| compound | symmetry | case | theory | result |
|---|---|---|---|---|
| FePt₃ | P4/mmm | substitutional gallium impurity at the platinum site (site 2 of 2), substituted fraction x = 1/24 | DFT (r2SCAN) | near-Fermi-level density of states (DOS, window half-width ≈ 0.4 eV) 0.656 states/eV per atom; total magnetization of the cell 0.090 Bohr magnetons; largest local magnetic moment (spin contribution) 3.631 Bohr magnetons |
| Y₄Co₄Ga | C2/m | neutral cobalt-site vacancy (10-fold site), simulation box of 27 atoms | hybrid DFT (HSE06) | near-Fermi-level density of states (DOS, window half-width ≈ 0.4 eV) 0.541 states/eV per atom |
| Mg₂ScCu₉ | C2/m | neutral copper-site vacancy (site 3 of 3), simulation box of 36 atoms | hybrid DFT (HSE06) | near-Fermi-level density of states (DOS, window half-width ≈ 0.4 eV) 0.356 states/eV per atom |
| Hf4S3Se3Te2 | P1 | neutral Te-on-Se antisite (site 2 of 3), 24-atom cell | rev-vdW-DF2 | near-Fermi-level density of states (DOS, window half-width ≈ 0.4 eV) 0.198 states/eV per atom |